{"formula": "heavily beryllium-doped 3C-SiC (F-43m, doping concentration 1.5×10²¹ cm⁻³, 3.12% C-site substitution)", "case": "periodic array of neutral dopants, at the undoped r2SCAN lattice, site symmetry -42m, no spin-orbit coupling", "xc": "LAK on r2SCAN geometries", "remark": "not checked against measurements; another form is close in energy, and other methods may prefer it; the valence band edge is ill-defined", "calculated band centre of the minority-spin Be p impurity band in the band gap above the VBM [eV]": 1.68, "calculated minority-spin Be p gap-level bottom above the VBM [eV]": 1.46, "calculated top of the minority-spin Be p impurity band in the band gap, measured from the valence band maximum [eV]": 1.90, "fractional occupation of the minority-spin Be p level within the gap [%]": 0.0, "share on Be of the minority-spin Be p level in the gap [%]": 26}